Calculated properties

dissociative electron ionisation of an isolated H$_3$PO$_3$ molecule giving neutral HOPHO$_2$, H⁺ and 2 outgoing electrons, parent molecule: phosphonic acid by CCSD(T)//ωB97X-D3(BJ) (remark: not checked against measurements) → thermochemical threshold energy at 0 K 18.56 eV
the gas-phase dissociative electron attachment e⁻ + Ta(NtBu)(NEtMe) → Ta(NtBu)⁻ + NEtMe by PBE0-D3(BJ)//ωB97X-D3(BJ) (remark: not checked against measurements) → thermochemical threshold energy at 0 K 3.13 eV
SiO$_2$ on Si$_{0.75}$Ge$_{0.25}$(110) strained to the silicon lattice, Si dangling bond (backed by three Si, a centre of the Pb family) with N in place of the Si near the interface, distance from interface 2 into the Si$_{0.75}$Ge$_{0.25}$: 0.8 Å by DFT-r2SCAN (remark: one site in one model; shallow levels aren't counted) → stable charge across the gap of Si0.75Ge0.25 0.00 e
the sublimation Ga2(NEt2)2(tBu)2H2(s) → Ga2(NEt2)2(tBu)2H2(g), molecular crystal, space group P21/c, 2 formula units per primitive cell by r2SCAN+rVV10//rev-vdW-DF2 (remark: the same calculation in rev-vdW-DF2 missed its lab check on differences between like compounds) → static sublimation energy (no vibrations) 120.5 kJ/mol, sublimation enthalpy at 298 K (estimated as the static energy minus 2RT) 115.5 kJ/mol
Σ3 (112) symmetric tilt grain boundary about the [1-10] axis in CsCl-type NiAl, with S substituting for Ni, 4.98 solute atoms/nm² by DFT-r2SCAN → shortest S-Ni distance 2.16 Å, shortest S-Al distance 2.41 Å, Bader charge of the S solute -1.52 e, expansion normal to the boundary, relative to the clean one 0.36 Å
H-terminated Ge(100)-(2×1) (one H per dimer atom), etch step (*Ge)2(*GeH)GeH + CF2(g) → (*Ge)(*GeH)GeH-CF2-*Ge (CF2 inserting into the Ge-Ge back bond), simulation cell of 1.28 nm² by r2SCAN+rVV10 → Ge-C distance at the transition state (a bond that the reaction forms, shorter of two) 2.04 Å, Ge-C distance at the transition state (a bond that the reaction forms, longer of two) 2.55 Å, Ge-Ge distance at the transition state (a bond that the reaction breaks) 2.73 Å, lower bound on the transition state's imaginary frequency 234 cm-1
H$_3$PO$_4$-aided reaction of SiH(OH)$_2$-NHSiH$_3$ (SiN cluster model) with liquid water to break the Si-N bond, 3 additional explicit H₂O, etchant at 1 mol L⁻¹, associative reaction path by r2SCAN-D4/SMD//B3LYP-D4 (remark: this method missed its lab check; the change with temperature is unreliable; ωB97M-V's Si-N barriers are far below those from measured etch rates) → log10 of the Eyring rate per bond in s⁻¹ (80 °C, 1 mol/L of etchant) 5.2, log10 of the Eyring rate per bond in s⁻¹ (160 °C, 1 mol/L of etchant) 4.6
BMe3 adsorbed on hydroxylated monoclinic ZrO2(-111), with 4.5 bridging OH per nm², molecular adsorption, coverage 0.75 nm⁻² by r2SCAN+rVV10 (remark: a bond of the surface opens) → deformation energy of the surface 0.34 eV, deformation energy of the adsorbate 1.43 eV, interaction energy of the deformed adsorbate and surface -2.84 eV, nonlocal dispersion term of the adsorption energy -0.50 eV
amorphous oxide of In and Zn in the atomic ratio 1:3, Zn atom (bonded to 4 O at 1.93 to 2.08 Å), pristine, quenched model 1 by r2SCAN with semicore states (remark: such values missed their lab check; a learned potential made the glass) → quadrupole coupling C_Q of ⁶⁷Zn -20.7 MHz
cleavage of the Si–C bond in SiF$_3$-CH(SiH$_3$)$_2$ (model cluster for SiC or SiCO) by aqueous HF$_2$⁻, 3 additional explicit H₂O, etchant at 1 mol L⁻¹, associative reaction path by ωB97M-V/C-PCM//B3LYP-D4 (remark: this method missed its lab check) → Gibbs energy of the product complex relative to the separated reactants (25 °C) -110.8 kJ/mol
fcc Ir(111) under a monolayer of hexagonal BN, slab supercell with a 102 Å² surface area per side by DFT-r2SCAN (remark: not checked against measurements) → fraction of reflected electrons that keep their in-plane wavevector 0.99, fraction of electrons reflected into another band 0.38
CH$_3$C(CH$_2$)NCHC on Si-terminated CoSi$_2$(111) by rev-vdW-DF2 (remark: this method missed its lab check) → formation energy (against CH4(g), NH3(g) and H2(g)) 5.84 eV